First-principles data

## PtTaTe4 (P2/m, monoclinic)
PBEsol results
density of states within about 0.2 eV of the Fermi level: 0.600 states/eV per atom

## Fe2Ni7Pt3 (C2/m, monoclinic)
PBEsol results
bulk modulus: 235 GPa

## NaO9Pb3Ta2 (P-3m1, trigonal)
MACE-MPA-0 (machine-learned potential) results
volume: 14.5 Å³ per atom

## AlTiZn (P6_3/mmc, hexagonal), [1-100] axis strained uniaxially by -2%
MACE-MPA-0 (machine-learned potential) results
energy relative to the unstrained cell: 4.656 meV/atom
uniaxial stress, positive in tension: -5.021 GPa

## CrNi6Sn (P4/mmm, tetragonal)
PET-OMat-S (machine-learned potential) results
bulk modulus: 175 GPa

## C12H8Br2AuN4 (P-1, triclinic), at a pressure of 7.5 GPa
MS-PBEl results
remark: doubtful: the average over energy may be far from the value at the Fermi level itself, and can even change the other way
density of states within about 0.4 eV of the Fermi level: 0.103 states/eV per atom

## ZrCr2Pd9 (P4/mmm)
PET-OMat-S (machine-learned potential) results
elastic constant C44: 95.90 GPa
Poisson's ratio (Hill average): 0.283
longitudinal speed of sound in a polycrystal: 4.795 km/s
transverse speed of sound in a polycrystal: 2.639 km/s
elastic Debye temperature: 352.3 K

## Ga3Mn2Zr (P4/mmm, tetragonal)
MACE-MPA-0 (machine-learned potential) results
remark: doubtful: it relaxed to a cell whose proportions differ from the given one's by over 8%
elastic Debye temperature: 263.6 K

## Au4Ga4Ni3PdPt4 (I4mm, tetragonal)
LDA results
density of states within about 0.4 eV of the Fermi level: 0.363 states/eV per atom

## Cu2MoSe4 (I-42m, tetragonal), sheared by +2.4% between the [100] and [001] axes
LDA results
energy relative to the unstrained cell: 0.453 meV/atom
shear stress: 0.283 GPa

## C4H9NO4Se (Pc), +1.6% biaxial strain in the (001) plane, other dimensions held
r2SCAN+D3(BJ) results
hole mass (harmonic mean over directions): 2.486 m_e
energy relative to the unstrained cell: 0.559 meV/atom
mean in-plane stress, positive in tension: 0.565 GPa

## C2H8MnN2O4Te2 (P21/c), at 8 GPa
rVV10 results
volume: 10.8 Å³ per atom